* monoclinic AgPtCl₆ (C2/c): r²SCAN+rVV10 principal EFG component Vzz at the Ag site 13.1 ×10²¹ V/m², EFG asymmetry parameter η at the Ag site 0.04
* tetragonal Mg₄In₄Ga (I4/mmm): r2SCAN meta-GGA (remark: elastically unstable) crystallographic density Dx 5.16 g cm⁻³
* tetragonal Ti₂WSn (P4/mmm): r2SCAN meta-GGA single-crystal elastic constant C11 291 GPa, single-crystal elastic constant C12 78.6 GPa, single-crystal elastic constant C13 130 GPa, single-crystal elastic constant C33 232 GPa, single-crystal elastic constant C44 130 GPa, single-crystal elastic constant C66 54.5 GPa
* hexagonal Ca₃Ag₅F₁₂ (P-62m): r2SCAN meta-GGA crystallographic density Dx 5.13 g cm⁻³
* triclinic C₂₁H₂₅NO₆ (P1): r²SCAN+rVV10 bulk modulus 10 GPa
* monoclinic BaSn₂O₃ (C2/c): r2SCAN meta-GGA single-crystal elastic constant C46 -1.6 GPa
* Ga4GeSb2Se (I-42m): r²SCAN+rVV10 4s orbital population per Ga atom (occupied states) 1.1, occupied Ga 4s band center relative to the valence band maximum -6.78 eV, 4p orbital population per Ga atom (occupied states) 1.9, 4s orbital population per Ge atom (occupied states) 1.2, occupied Ge 4s band center relative to the valence band maximum -8.66 eV, 4p orbital population per Ge atom (occupied states) 2.9
* cubic Ca₂ZnGa (Fm-3m): r2SCAN meta-GGA bulk modulus 40 GPa
* cubic VCrFeSi (F-43m): r2SCAN meta-GGA V 3d contribution to N(EF) in states per eV per V atom 0.17, Cr 3d contribution to N(EF) in states per eV per Cr atom 0.97, Fe 3d contribution to N(EF) in states per eV per Fe atom 0.74, Si 3p contribution to N(EF) in states per eV per Si atom 0.023
* cubic LaIn₂ (Fd-3m): r2SCAN meta-GGA Im ε_inter at ħω = 0.5 eV 39, Im ε_inter at ħω = 0.75 eV 58, Im ε_inter at ħω = 1 eV 61, Im ε_inter at ħω = 1.25 eV 44, Im ε_inter at ħω = 1.5 eV 24, Im ε_inter at ħω = 2 eV 28
* orthorhombic Ba₃Ag (Cmcm): r2SCAN meta-GGA crystallographic density Dx 4.18 g cm⁻³
* monoclinic CaLaY₂S₄ (P2/m): r2SCAN meta-GGA mean atomic volume 22.6 Å³ per atom
* orthorhombic Al₂GeS₄ (Cccm): r2SCAN meta-GGA ⟨q_Bader⟩(Al) 2.35 e, ⟨q_Bader⟩(Ge) 1.00 e, ⟨q_Bader⟩(S) -1.42 e
* trigonal LaCoTcO₆ (P312): r²SCAN+U shortest Co–O distance 1.89 Å, shortest Tc–O distance 1.91 Å, shortest La–O distance 2.45 Å
* CrO2F2 (P21/c): HSE06 hybrid DFT calculated energy band gap 4.21 eV
* monoclinic Ca₂AgGa₃ (Cm): r2SCAN meta-GGA shear modulus 35.3 GPa, Young's modulus E 87.9 GPa, Poisson's ratio (μ) 0.24, crystallographic density Dx 5.13 g cm⁻³, hydrostatic bulk modulus 56.5 GPa, universal anisotropy index A^U 0.28
* monoclinic Co₃Ni₂Pd (C2/m): r2SCAN meta-GGA E_form 0.04 eV atom⁻¹
* tetragonal HfNi₁₅Sb₄ (P4/mmm): r2SCAN meta-GGA 5d orbital population per Hf atom (occupied states) 3.2, occupied Hf 5d band center relative to the Fermi level -3.38 eV, 3d orbital population per Ni atom (occupied states) 8.9, occupied Ni 3d band center relative to the Fermi level -2.09 eV, 5s orbital population per Sb atom (occupied states) 1.6, occupied Sb 5s band center relative to the Fermi level -11.12 eV
* rhombohedral Pr₆MoO₁₂ (R-3): r²SCAN shifted to the HSE06 gap (remark: 4f levels left out) photon energy hν at the 1 per micron onset of direct absorption 3.57 eV, calculated offset of the absorption onset above the band gap 0.06 eV, photon energy hν at the 10 per micron onset of direct absorption 4.02 eV, direct absorption coefficient at 589 nm 0.00 per μm, η_max of an ideal 0.5 μm thick solar cell (direct transitions only) 1.0 %
* monoclinic Ir(SH)S (P2₁/m): r²SCAN+rVV10 shifted to the HSE06 gap long-wavelength limit of the optical refractive index n∞ 2.76, clamped-ion dielectric permittivity ε(∞) 7.64, RI at 589 nm 3.01, Δn(λ → ∞) 0.265, birefringence at a wavelength of 589 nm 0.312, photon energy hν at the 1 per micron onset of direct absorption 2.56 eV
* calcium ferrite-type CaAl2O4 (Pnma): r2SCAN meta-GGA ∂Eg/∂p 5.4 meV/GPa, calculated dE_g/d ln V -1.11 eV, calculated V(∂Eg^dir/∂V) -1.11 eV, hydrostatic bulk modulus 205 GPa
* SrScCu2 (P4/mmm): r2SCAN meta-GGA Im ε_inter at ħω = 3 eV 8.6, Im ε_inter at ħω = 5 eV 6.5
* rhombohedral AmZnPO (R-3m): r2SCAN meta-GGA DOS at EF with SOC 0.54 per eV per atom
* monoclinic Li₃Tb₂YS₆ (C2/m): r²SCAN shifted to the HSE06 gap long-wavelength limit of the optical refractive index n∞ 2.32, clamped-ion dielectric permittivity ε(∞) 5.39, RI at 589 nm 2.44, Δn(λ → ∞) 0.093, birefringence at a wavelength of 589 nm 0.114, constringence 15
* Y5Ga2Bi2 (Cmce): r²SCAN+rVV10 single-crystal elastic constant C11 126 GPa, single-crystal elastic constant C12 36.2 GPa, single-crystal elastic constant C13 34.5 GPa, single-crystal elastic constant C22 128 GPa, single-crystal elastic constant C23 31.7 GPa, single-crystal elastic constant C33 125 GPa
* monoclinic Ba₆PSe₂Br₃ (C2/m): r²SCAN+rVV10 ⟨q_Bader⟩(Ba) 1.30 e, ⟨q_Bader⟩(P) -1.99 e, ⟨q_Bader⟩(Se) -1.52 e, ⟨q_Bader⟩(Br) -0.93 e
* orthorhombic lithium orthothioborate (Pnma): r2SCAN meta-GGA E(VB) − E(VB−1) 0.00 eV
* tetragonal ordered Cs₀.₅K₀.₅MgAs (P4mm): r²SCAN+rVV10 shifted to the HSE06 gap calculated offset of the absorption onset above the band gap 0.14 eV, photon energy hν at the 10 per micron onset of direct absorption 2.90 eV, direct absorption coefficient at 589 nm 2.1 per μm, η_max of an ideal 0.5 μm thick solar cell (direct transitions only) 21.1 %
* monoclinic Ca₃CdBr₆Cl₂ (C2/m): r²SCAN+rVV10 E_form -2.09 eV atom⁻¹
* monoclinic Hf₂Al₆Si (C2/m): r2SCAN meta-GGA unscreened Drude plasma frequency ħω_p 4.59 eV, lowest principal unscreened plasma frequency 3.78 eV, lowest plasmon excitation energy 17.17 eV, Q_LSP (−ε′/ε″) at 633 nm 0.11, solar energy absorption of an opaque layer 35 %, visible transmittance T_vis at a film thickness of 10 nm 14 %
* rhombohedral Cs₂TlAl₃F₁₂ (R-3m): r²SCAN shifted to the HSE06 gap with spin–orbit coupling refractive index at 589 nm (E ⊥ c) 1.54, refractive index for 589 nm light polarised parallel to the c-axis 1.53
* TaNb (Cmmm): r2SCAN meta-GGA modulus of the niobium nuclear quadrupole coupling e²Qq/h 9.00 MHz, highest-frequency Nb NQR line 1.48 MHz